| Formula | Space group | Case | Method | Remark | Ionisation energy [eV] | measured |
|---|---|---|---|---|---|---|
| Li2TiF6 | P42/mnm | (101) surface, ending in LiF over F, from the bulk band edges | hybrid DFT (HSE06) | - | 10.48 | - |
| La3BiO7 (001) surface | Cmcm | terminated by 2 O, with LaBi beneath, from the bulk band edges | hybrid DFT (HSE06) | - | 6.51 | - |
| BaCrP2O7 (010) surface | P-1 | terminated by 2 O, with Cr beneath, from the bulk band edges | hybrid DFT (HSE06) | - | 5.68 | - |
| MgZnO2 (102) surface | I-42d | MgZnO2-terminated, with MgZnO2 beneath, from the bulk band edges | hybrid DFT (HSE06) | - | 6.87 | - |
| pre-perovskite lead titanate (100) surface | - | terminated by Pb (out of PbO), with O, O, O (out of PbO) and PbTi beneath, from the bulk band edges | hybrid DFT (HSE06) | - | 5.60 | PbTiO3 (P4mm): ionisation energy 6.9 eV (valence band maximum relative to vacuum) |
| NaBC6H3F5 (10-2) surface | P2_1 | F-terminated, with H beneath, from the bulk band edges | hybrid DFT (HSE06) | - | 6.80 | - |
| Ca3PI3 | I4132 | (110) surface, ending in half a plane of Ca2I4 over PI3, from the bulk band edges | hybrid DFT (HSE06) | - | 5.60 | - |
| Rb2ZnH4 (100) surface | Pnma | Rb-terminated, with H beneath, from the bulk band edges | hybrid DFT (HSE06) | - | 4.91 | - |
| Rb2WS4 | Pnma | (101) surface, ending in 2 S over Rb, from the bulk band edges | r2SCAN+rVV10 | - | 5.65 | - |
| NaNd2OsO6 (010) surface | P2_1/c | O-terminated, with O beneath, from the bulk band edges | DFT (r2SCAN) | 4f levels left out | 5.04 | - |
| 6H-perovskite Ba3BiRu2O9 (130) surface | - | terminated by a half layer of O, with Ba3BiRu2O3 beneath, from the bulk band edges | hybrid DFT (HSE06) | - | 4.89 | - |
| CuBe2GaS4 | I-42m | (101) surface, ending in half a plane of Cu over S, from the bulk band edges | hybrid DFT (HSE06) | - | 6.19 | - |
| ZnScInS4 (011) surface | Imma | terminated by a half layer of In, with Zn beneath, from the bulk band edges | DFT (r2SCAN) | - | 5.55 | - |
| In2GeSe (101) surface | I-42d | terminated by a half layer of In, with Ge beneath, from the bulk band edges | hybrid DFT (HSE06) | - | 4.84 | - |
| SrSnO2 | Pmmn | (001) surface, ending in Sn over 2 O, from the bulk band edges | hybrid DFT (HSE06) | - | 5.74 | - |
| Pb3SnTe4 (111) surface | P4/mmm | PbTe-terminated, with SnTe beneath, from the bulk band edges | r2SCAN+rVV10 | - | 4.20 | - |
| TcSbO2F8 (010) surface | P2_1/c | terminated by O (out of SbOF2), with F, Tc, a half layer of O2F2, 2 F, 2 F, SbF2 (out of SbOF2) and SbOF2 beneath, from the bulk band edges | hybrid DFT (HSE06) | - | 10.08 | - |
| K3FeO3 (11-1) surface | C2/m | K-terminated, with K2O beneath, from the bulk band edges | hybrid DFT (HSE06) | - | 3.40 | - |
| hexagonal lanthanum hydroxide (10-10) surface | - | O-terminated, with 2 H beneath, from the bulk band edges | DFT (r2SCAN) | - | 5.73 | - |
| DyBi2O4Br (102) surface | P4/mmm | O-terminated, with O and Bi beneath, from the bulk band edges | DFT (r2SCAN) | 4f levels left out | 5.96 | - |
| BaAgSF (101) surface | P4/nmm | S-terminated, with AgF beneath, from the bulk band edges | DFT (r2SCAN) | - | 5.08 | - |
| Cs2PdBi2 (130) surface | Cmcm | Cs-terminated, with a half layer of Bi and Cs beneath, from the bulk band edges | r2SCAN+rVV10 | - | 2.74 | - |
| defect chalcopyrite ZnGa2Te4 | I-4 | (110) surface, ending in half a plane of GaTe2 over Te, from the bulk band edges | hybrid DFT (HSE06) | - | 5.90 | - |
| octalithium silicate (10-10) surface | P6_3cm | Li-terminated, with LiO beneath, from the bulk band edges | DFT (r2SCAN) | - | 4.91 | - |
| YAlSe3 | Pm | (20-1) surface, ending in AlSe (out of AlSe2) over Se, from the bulk band edges | hybrid DFT (HSE06) | - | 6.69 | - |
| tetragonal Ruddlesden-Popper Sr3Hf2O7 | I4/mmm | (110) surface, ending in half a plane of O over Sr3Hf2O3, from the bulk band edges | hybrid DFT (HSE06) | - | 6.67 | - |
| double perovskite Ba2MgTeO6 (100) surface | - | terminated by a half layer of Ba, with O beneath, from the bulk band edges | hybrid DFT (HSE06) | - | 4.95 | - |
| K4Ge(P2S6)2 | C2/c | (11-1) surface, ending in S over half a plane of K, S, S and K, from the bulk band edges | hybrid DFT (HSE06) | - | 5.87 | - |
| TaVO4 | P2/c | (111) surface, ending in O over O and O, from the bulk band edges | hybrid DFT (HSE06) | - | 6.68 | - |
| HgCd7Te8 | F-43m | (110) surface, ending in HgCd3Te4 over Cd4Te4, from the bulk band edges | r2SCAN+rVV10 | - | 5.48 | - |
| LiUN2 (103) surface | I4_1/amd | U-terminated, with N beneath, from the bulk band edges | DFT (r2SCAN) | - | 2.42 | - |
| Sr3Ga3N5 (10-1) surface | P-1 | Sr-terminated, with Ga beneath, from the bulk band edges | hybrid DFT (HSE06) | - | 3.07 | - |